Computed values

Within r2SCAN+rVV10, Ga$_7$AsN$_8$ (space group Cm) is found to have a total magnetic moment per atom of 0.00 μB per atom.
Within r2SCAN meta-GGA, the (10$\bar{1}$0) surface plane of Pd$_3$CuZn$_5$ (space group P$\bar{3}$1m) (same facet, different termination) is found to have an E$_{surf}$ of 1.28 J/m2.
Within HSE06+D3, WMoSe$_4$ (space group P$\bar{6}$m2) is found to have a formation energy of -0.70 eV/atom.
Within AMSET without the carriers' screening of phonons (r2SCAN's bands fitted to HSE06's, with spin-orbit coupling), Hg2GeTe4 (space group I-4) (temperature: 600, bands: hse06, carriers: holes, doping: 19) is found to have a μ$_h$ (AMSET, 600 K) of 53 cm² V⁻¹ s⁻¹, a hole mobility μ$_h$ at 600 K along the second-highest-mobility axis (AMSET) of 54 cm² V⁻¹ s⁻¹, a ratio of POP to total scattering rate for holes in the pristine crystal at T = 600 K of 93 %, a polar optical phonon scattering rate of holes in the pure crystal at 600 K of 73.7 per ps, a μ$_h$ (p = 10¹⁹ cm⁻³, 600 K, AMSET) of 45 cm² V⁻¹ s⁻¹ and a hole conductivity σ$_p$ from AMSET (10¹⁹ holes/cm³, 600 K) of 72 S/cm.
Within r2SCAN meta-GGA, Ni$_{11}$GaGe$_4$Si$_2$O$_{24}$ (space group P$\bar{3}$m1) is found to have an atomic volume of 9.8 Å³ per atom.
B$_2$CS (space group I$\bar{4}$2d) was studied in AMSET without the carriers' screening of phonons (r2SCAN's bands fitted to HSE06's, with spin-orbit coupling), where its μ$_h$ (AMSET, 600 K) equals 216 cm² V⁻¹ s⁻¹, its (S²σ)_max for hole doping (AMSET, T = 600 K) equals 28.2 μW/(cm K²), its thermoelectric power from AMSET for 10¹⁹ holes/cm³ at 600 K equals 357 uV/K, its dimensionless figure of merit at 600 K, optimized over hole concentration, for an assumed phonon thermal conductivity equals 1.04, its hole mobility μ$_h$ at 600 K along the second-highest-mobility axis (AMSET) equals 208 cm² V⁻¹ s⁻¹ and its polar optical phonon scattering rate of holes in the pure crystal at 600 K equals 11.5 per ps.
YScTe$_2$Se$_2$ (space group P2$_1$/c) (temperature: 300) was studied in Boltzmann equation in PET-MAD, on a structure that the potential relaxed and DFT didn't, where its MLIP-BTE fraction of phonon thermal conductivity arising from intermode tunneling at 300 K equals 31.83 %, its 4ph share of the total scattering rate of heat-carrying phonons at 300 K (phonon BTE with an ML potential) equals 12.3 %, its mean free path above which phonons carry half of the heat at 300 K (Boltzmann transport, machine-learned potential) equals 2.1 nm, its lattice contribution to the a-axis thermal conductivity at 300 K (MLFF + BTE) equals 0.70 W m⁻¹ K⁻¹, its κ$_L$ along b at 300 K (BTE, MLIP) equals 0.42 W m⁻¹ K⁻¹ and its lattice thermal conductivity along the c axis at 300 K (BTE, MLIP) equals 0.76 W m⁻¹ K⁻¹.
Within r2SCAN meta-GGA, the (0001) surface plane of BaMgPt$_2$O$_6$ (space group P$\bar{3}$1m) is found to have an E$_{surf}$ of 0.68 J/m2.
CdSnI$_6$ (space group R3) was studied in r2SCAN+rVV10, where its atomic volume equals 38.7 Å³ per atom.
Within r2SCAN meta-GGA, BaSr$_2$Hf$_6$N$_9$ (space group P$\bar{3}$1m) is found to have a ρ of 10.25 g cm⁻³, an energy relative to competing phases of 35 meV/atom, a cohesive energy E$_c$ of 6.54 eV/atom and a D(E$_F$) of 0.21 per eV per atom.
ScWC$_2$ (space group P6$_3$/mmc) (wavelength: 633, thickness: 10) was studied in r2SCAN meta-GGA, where its smallest principal plasma frequency ħω_p equals 3.45 eV, its ratio of the second-largest to the largest principal plasma energy equals 1, its reflectivity at 633 nm equals 39 %, its localized surface plasmon resonance quality factor −ε$_1$/ε$_2$ at 633 nm equals 0.00, its CIELAB lightness equals 66 and its color coordinate a* equals 10.
Sc$_4$NbN$_5$ (space group I4/m) (double counting: following, bands: r2scan, kelvin: 600, wavelength: 633) was studied in r2SCAN+DMFT at 600 K with no U on the anions, paramagnetic, from the conductivity under 0.5 eV, where its ħω_p (DMFT, σ(ω) integrated from 0 to 0.5 eV) equals 4.74 eV.
AlCr$_{12}$Rh$_7$O$_{48}$ (space group P1) was studied in r2SCAN+U with independent particles and r2SCAN+U's gap, where absorption reaches 1 per μm (remark: by direct transitions alone, 0.14 eV above the indirect gap), where its photon energy at which the absorption coefficient reaches 1 μm⁻¹ equals 1.11 eV.
Within r2SCAN meta-GGA, HoS$_2$ (space group P$\bar{1}$) is found to have an atomic volume of 23.1 Å³ per atom.
cobalt monoboride (CoB) (space group F$\bar{4}$3m) was studied in r2SCAN+rVV10, where its ρ equals 5.67 g cm⁻³, its energy relative to competing phases equals 948 meV/atom and its cohesive energy E$_c$ equals 5.00 eV/atom. Measurements on CoB (Pnma) find a density of 7.32 g/cm³ (theoretical density).
Within Boltzmann equation in PET-MAD, on a structure that the potential relaxed and DFT didn't, HfTe$_2$O$_6$ (space group P2$_1$/c) (temperature: 300) is found to have a MLIP-BTE fraction of phonon thermal conductivity arising from intermode tunneling at 300 K of 24.00 %, a 4ph share of the total scattering rate of heat-carrying phonons at 300 K (phonon BTE with an ML potential) of 19.0 %, a mean free path above which phonons carry half of the heat at 300 K (Boltzmann transport, machine-learned potential) of 5.5 nm, a lattice contribution to the a-axis thermal conductivity at 300 K (MLFF + BTE) of 1.30 W m⁻¹ K⁻¹, a κ$_L$ along b at 300 K (BTE, MLIP) of 1.32 W m⁻¹ K⁻¹ and a lattice thermal conductivity along the c axis at 300 K (BTE, MLIP) of 0.89 W m⁻¹ K⁻¹.
Within r2SCAN+rVV10, Mg$_3$CdPo$_4$ (space group Pmn2$_1$) is found to have a B$_0$ of 34 GPa.
Within r2SCAN meta-GGA, LiSr$_6$Y$_2$O$_9$ (space group P$\bar{3}$1m) is found to have a total magnetic moment per atom of 0.00 μB per atom.
Within r2SCAN+rVV10, the (110) surface plane of PaOs$_3$B (space group Pm$\bar{3}$m) is found to have an electron work function of 4.54 eV.
rhombohedral perovskite mercury titanate (space group R3c) was studied in r2SCANh, where its computed energy gap equals 2.65 eV.
Ca$_4$LaO$_5$ (space group I4/m) was studied in r2SCAN, for the best-conducting or the mean polarisation, where its threshold energy for interband transitions to give ε″ = 1 (most conductive or averaged polarisation) equals 5.47 eV and its energy ħω_pl of the lowest plasma resonance (highest-conductivity or mean polarisation) equals 1.85 eV.
Cs3GeTe3 (space group C2/c) was studied in Boltzmann transport at a constant relaxation time (r2SCAN's bands fitted to HSE06's, with spin-orbit coupling), where its maximum n-type power factor at 600 K (τ = 10 fs) equals 11.1 μW/(cm K²), its n-type PF_max (best axis, 600 K, τ = 10 fs) equals 15.9 μW/(cm K²), its p-type PF_max (600 K, τ = 10 fs) equals 5.5 μW/(cm K²), its best-axis power factor S²σ at optimal hole doping at 600 K for a relaxation time of 10 fs equals 9.4 μW/(cm K²), its conductivity mass for n-type doping of 10²¹ cm⁻³ at 600 K equals 2.06 m₀ and its thermopower at 600 K for electron doping of 10²¹ cm⁻³ within the constant scattering time approximation equals -29 uV/K.
Within r2SCAN meta-GGA, Mn$_4$Fe$_3$ (space group P6/mmm) is found to have a max. atomic moment of 3.82 μB, a μ$_{0M}$ of 0.91 T and a magnitude of the spin polarisation of the Fermi-level density of states of 9 %.
PoSe$_3$ (space group P$\bar{3}$m1) was studied in optB86b-vdW, where its ρ equals 6.76 g cm⁻³.